Relaxed structures from a DFT study of Be on Al's site next to Hf on Al's site in AlN (P63mc)

They can include metastable forms, forms that only their symmetry keeps from distorting, and reference structures, such as a clean host or a free molecule. Many lattices were held, and may come from another functional. Learned potentials proposed many of the starting structures, and made any amorphous part.

A supercell with the defect (78 Al, 1 Be, 1 Hf and 80 N atoms), relaxed in r2SCAN:
160
Lattice="-12.4285 0 0 6.2142 -5.3817 9.9579 -1.5536 13.4542 0" pbc="T T T"
Al -6.219 1.797 0.002
Al -10.868 4.471 0.003
Al -7.771 4.482 0.002
Al -4.666 4.486 0
Al -9.325 7.18 0.002
Al -6.218 7.176 0
Al -7.777 9.871 0
N -10.724 -0.81 1.828
N -1.693 -0.806 1.847
N -1.545 9.695 1.847
N -7.734 -0.887 1.899
N -4.684 -0.889 1.896
N -9.29 1.826 1.903
N -6.212 1.805 1.903
N -3.131 1.825 1.896
N 0 1.787 1.904
N -10.865 4.474 1.906
N -7.76 4.497 1.902
N -4.671 4.487 1.899
N -1.554 4.475 1.9
N -3.119 7.139 1.895
N 0.017 7.133 1.9
N -9.32 7.174 1.903
N -6.214 7.179 1.899
N -10.877 9.865 1.907
N -7.767 9.866 1.903
N -4.653 9.869 1.898
Hf -1.525 11.675 2.312
Al -10.833 0.941 2.468
Al -7.757 0.903 2.488
Al -4.669 0.905 2.489
Al -1.587 0.961 2.489
Al -9.303 3.601 2.497
Al -6.218 3.593 2.498
Al -3.119 3.605 2.493
Al 0.004 3.586 2.487
Al -10.859 6.261 2.498
Al -7.765 6.284 2.496
Al -4.674 6.269 2.494
Al -1.553 6.263 2.489
Al -3.134 8.911 2.49
Al 0.038 8.905 2.489
Al -9.317 8.965 2.494
Al -6.217 8.967 2.491
Al -10.82 11.672 2.468
Al -7.768 11.659 2.492
Al -4.718 11.663 2.489
N -9.314 -1.793 4.379
N -6.209 -1.798 4.393
N -3.108 -1.795 4.385
N 0.004 -1.792 4.4
N -7.763 0.896 4.391
N -4.659 0.897 4.39
N -1.558 0.902 4.386
N 1.559 0.903 4.379
N -9.312 3.595 4.403
N -6.216 3.593 4.403
N -3.111 3.594 4.393
N 0 3.589 4.388
N -7.766 6.281 4.394
N -4.665 6.281 4.391
N -1.555 6.278 4.39
N 1.562 6.279 4.402
N -9.317 8.964 4.398
N -6.211 8.967 4.387
N -3.108 8.965 4.384
N 0.002 8.964 4.384
Al -7.76 -0.898 4.98
Al -4.663 -0.896 4.985
Al -1.571 -0.886 4.99
Al 1.579 -0.883 4.983
Al -9.313 1.797 4.978
Al -6.213 1.795 4.981
Al -3.113 1.802 4.985
Al 0.004 1.796 4.975
Al -7.763 4.498 5.006
Al -4.662 4.493 4.992
Al -1.554 4.484 4.982
Al 1.555 4.482 4.982
Al -9.31 7.172 5.003
Al -6.217 7.175 4.995
Al -3.113 7.167 4.99
Al 0 7.168 4.984
Al -1.553 9.844 4.989
Al -7.76 9.862 4.988
Al -4.664 9.861 4.987
Al 1.558 9.867 4.974
N -6.205 -3.593 6.883
N -3.108 -3.593 6.881
N 0 -3.589 6.877
N 3.104 -3.586 6.872
N -7.763 -0.902 6.88
N -4.657 -0.9 6.88
N -1.556 -0.897 6.878
N 1.555 -0.896 6.874
N -6.211 1.788 6.878
N -3.108 1.797 6.882
N -0.001 1.792 6.875
N 3.11 1.79 6.876
N -7.764 4.498 6.917
N -4.659 4.493 6.886
N -1.555 4.484 6.88
N 1.55 4.48 6.878
N -9.309 7.17 6.914
N -6.221 7.172 6.884
N -3.114 7.175 6.883
N -0.004 7.175 6.879
Al -6.208 -1.802 7.475
Al -3.109 -1.803 7.476
Al 0 -1.794 7.467
Al 3.109 -1.793 7.468
Al -7.764 0.893 7.469
Al -4.658 0.892 7.472
Al -1.555 0.899 7.472
Al 1.553 0.898 7.467
Al -6.202 3.582 7.467
Al -3.111 3.594 7.477
Al -0.005 3.587 7.469
Al 3.103 3.584 7.463
Al -4.677 6.29 7.512
Al -1.563 6.279 7.473
Al 1.548 6.274 7.464
Al -6.21 8.949 7.511
Al -3.111 8.966 7.477
Al 0.001 8.969 7.47
Al 3.11 8.98 7.463
Al -7.742 6.294 7.558
N -4.652 -4.535 9.391
N -1.548 -4.482 9.37
N 1.551 -4.481 9.368
N 4.651 -4.461 9.356
N -6.208 -1.808 9.375
N -3.104 -1.804 9.371
N -0.001 -1.792 9.364
N 3.103 -1.786 9.365
N -4.654 0.885 9.369
N -1.556 0.898 9.369
N 1.548 0.895 9.364
N 4.663 0.889 9.369
N -6.198 3.565 9.36
N -3.117 3.594 9.376
N -0.006 3.588 9.37
N 3.095 3.573 9.358
N -4.702 6.307 9.391
N -1.567 6.28 9.368
N 1.534 6.275 9.358
N -7.744 6.292 9.5
Al 4.672 4.445 9.896
Al 1.55 4.483 9.949
Be -6.132 7.222 9.946
Al 3.078 7.204 9.895
Al -6.187 -3.624 9.95
Al -3.119 -3.614 9.956
Al 3.1 -3.576 9.954
Al 4.666 -0.909 9.957
Al -6.205 1.777 9.956
Al 3.105 1.779 9.953
Al -4.676 4.522 9.952
Al -3.141 7.176 9.953
Al -0.019 7.178 9.953
